DFT results

Calculations on tetragonal (P42/nmc) Hf0.75Zr0.25O2 with Sc on 6.25% of the cation sites and compensating vacancies on 1.56% of the O sites (stress-free, one quasi-random Hf23Zr7Sc2O63 cell) with r²SCAN (remark: not checked against measurements) yield a mean high-frequency relative permittivity of 4.79.
Calculations on vacancy-compensated Ca-doped Pca2₁ ZrO2, Ca on 9.38% of cation sites and vacancies on 4.69% of O sites (relaxed lattice parameters and positions (zero stress), one Zr29Ca3O61 SQS, no configurational averaging) with r²SCAN+rVV10 (remark: not checked against measurements; the polar phase is strongly distorted) yield a mean high-frequency relative permittivity of 4.83.
With r²SCAN, we obtain for SnO2 (P42/mnm) with W on 3.12% of the Sn sites (8.6×10²⁰ cm⁻³) (periodic array of neutral dopants, at the undoped r2SCAN lattice, no spin-orbit coupling) (remark: not checked against measurements) an impurity scattering potential for electrons (rms matrix element times cell volume) at q = 0.66 Å⁻¹ and 1.28 eV from the conduction band edge of 41 eV Å³.
Calculations on the gas-phase reaction HfI4 + cyclo[OSiH2OSiH2OSiH2] → Hf(OSiH2OSiH2OSiH2I)I3 (second reactant: a molecular model of a siloxane ring of three Si; surface modeled: silica) with PW6B95-D3(BJ)//ωB97X-D3(BJ) (remark: not checked against measurements; the new group bends back onto the metal, which a surface may not allow; the bond is only partly broken in the product) yield a molar reaction enthalpy Δ_rH at T = 298 K of -26.5 kJ/mol.
With rev-vdW-DF2, we obtain for the W_Al defect 4.2 Å beneath the Al/Ni-terminated (110) surface of NiAl (remark: this method missed its lab check on pure metals) a substitution energy E_sub (W on the Al site, elemental solid reference states) of 2.38 eV.
With r²SCAN+rVV10, we obtain for the reaction As-As + H2O → As-OH + H-As of one molecule with one As-As bond in amorphous As2Se3 (at one 2.57 Å bond picked for a low transition state and for a low product, with the attacked As bonded to 2 Se and 1 As, and the leaving As to 2 Se and 1 As at angles of 97° and 98° to the bond, in the product) (remark: a learned potential made the glass) a Bader effective charge of the As being attacked of 0.94 e, a Bader charge q(As) of the leaving atom of 0.59 e, a partial charge (Bader) on the molecule's O of -1.21 e and a net Bader charge on the transferring H of -0.22 e.
With B2GP-PLYP-D3(BJ)//ωB97X-D3(BJ), we obtain for the gas-phase dissociative electron attachment e⁻ + BiI → Bi⁻ + I (remark: not checked against measurements) a thermochemical threshold at 0 K of 1.13 eV.
With ωB97X-D3(BJ), we obtain for the gas-phase reaction MoO2Br2 + Si(OH)(CH3)(OSiH3)2 → MoO2(OSi(CH3)(OSiH3)2)Br + HBr (second reactant: a molecular model of a silanol beside a methyl; surface modeled: a low-k organosilicate) a r_Mo–O (new bond in product 1) of 1.85 angstrom, a Mayer bond order of the new Mo-O bond in the first product of 0.92, a Hirshfeld stockholder charge on the first product's molybdenum atom of 0.92 e, a d(H–Br) of the new bond in the second product of 1.42 angstrom and a Mayer bond order of the second product's new hydrogen–bromine bond of 0.99.